Simulation summary

formula; space group; system; functional; γ_surf [J m-2]
Ca₂N; #166; (101̄7) slab; DFT-r2SCAN; 0.59
Nb₂BaO₆; #55; (100) slab; r2SCAN+rVV10; 0.93
ZnTlKSiTe₄; #23; (110) slab; DFT-r2SCAN; 0.17
Ni₃FeB₂; #42; (130) slab; DFT-r2SCAN; 2.40
Pd5Cu2In2; P42/mnm; (201) surface; DFT-r2SCAN; 1.41
GaAl2P3; Cc; (101) surface; DFT-r2SCAN; 1.00
GeBr₂; #136; (101) slab; DFT-r2SCAN; 0.01
Ge₇Se; #10; (100) slab; DFT-r2SCAN; 0.91